Computed values

According to DFT-HSE06, In3As5F12 in P63mc has a calculated electronic band gap of 2.3 eV.